Compound & Symmetry & Case & Theory & Remark & Result & measured \\
\hline
Mg3S2Se & Immm & (010) surface, 5.3 Å film & DFT-HSE06 & - & surface energy σ 0.3 J m-2 & - \\
IrNi3Ge2 & Pmc21 & - & DFT-r2SCAN & - & cell parameter a 3.781 Å; b 7.212 Å; c 5.451 Å & - \\
In$_5$Ga$_2$Sn$_4$ & C2/m & Pb substitutional on Sn (8-fold site), substitution level 1/12 & DFT-HSE06 & doubtful & density of states N(E) averaged over approximately E$_F$ ± 0.4 eV 0.401 states/eV per atom & - \\
SrCu$_2$In$_5$ & C2/m & (001) surface, film thickness 8.1 Å & r²SCAN+SOC & - & density of states N(E) averaged over approximately E$_F$ ± 0.2 eV 0.433 states/eV per atom & - \\
Zr$_2$TaGe$_2$ & P4/mbm & (101) surface, film thickness 9.9 Å & rVV10 & - & vacuum work function 4.0 eV & - \\
pyrite-type FeTe$_2$ & - & (001) surface, film thickness 6.2 Å & DFT-HSE06 & - & calculated smallest direct gap 1.859 eV & - \\
TiHfCN & P4mm & B substituting for C (site 1 of 3), 1 in 12 & DFT-PBEsol & - & density of states N(E) averaged over approximately E$_F$ ± 0.4 eV 0.290 states/eV per atom & - \\
Cu$_2$In$_3$ & P$\bar{3}$m1 & Sn substitutional on In (11-fold site), substitution level 1/18 & N12 & doubtful: it includes the strain energy of another functional's geometry & energy of substitution -0.1 eV & - \\
IrPtSi & F$\bar{4}$3m & (110) surface, film thickness 6.0 Å & HISS+SOC & - & vacuum work function 5.3 eV & - \\
Na$_4$TlI$_5$ & Immm & (010) surface, film thickness 13.2 Å & DFT-HSE06 & - & calculated VBM–CBM gap 4.2 eV & - \\
In7PAs4Sb2 & R3m & neutral In vacancy (site 7 of 7), 42-atom cell, from the pure elements & DFT-r2SCAN & - & formation energy E$_f$ 4.2 eV & - \\
TiMo$_2$Si$_2$C$_5$ & P3m1 & In substitutional on Si (site 1 of 2), substitution level 1/8 & DFT-PBEsol & - & energy of substitution 2.7 eV & - \\
B8 AlAs & - & - & MACE-MPA-0 (machine-learned potential) & - & bulk modulus B$_0$ 81 GPa & bulk modulus 73 GPa (NiAs type, high-pressure phase, extrapolated to zero pressure, EDXD) \\
Sc$_2$PAs & P6$_3$/mmc & (11$\bar{2}$0) surface, film thickness 9.4 Å & DFT-PBEsol & - & surface energy σ 1.5 J m-2 & - \\
Y$_3$Al$_4$Ge$_2$ & P31m & Sb substitutional on Ge, substitution level 1/6 & PET-OMAD-S (machine-learned potential) & - & energy of substitution 0.3 eV & - \\
BeCd$_3$O$_4$ & Pmn2$_1$ & Bi substitutional on Cd (site 2 of 2), substitution level 1/12 & DFT-r2SCAN & - & cell parameter a 6.696 Å; b 5.911 Å; c 5.415 Å; mean distance between the dopant and its 4 nearest neighbours 2.245 Å; volumetric strain based on volume per atom 1.652 % & - \\